Computed values

With PBEsol, we obtain for Ti₃AlN₄ (space group P3m1) a heat of formation of -1.4 eV per atom.

With HSE06@PBE, we obtain for a neutral O monovacancy (V_O) (site 4 of 4) in GeSi₃O₈ (space group C2) (24-atom cell) a computed maximum gap around the Fermi energy of 6.146 eV and a computed HOMO-LUMO gap of 6.146 eV.

With PET-OMat-S (machine-learned potential), we obtain for Hf₃VO₈ (space group C2/m) a V/N of 12 Å3/atom.

Calculations on a neutral Cs vacancy in CsKH2F4 (space group I422) (under -1.5% of biaxial strain in the (001) plane, 32-atom cell, from the pure elements) with PBE+D3 (remark: doubtful: it includes the strain energy of another functional's geometry) yield an energy of formation of 6.8 eV.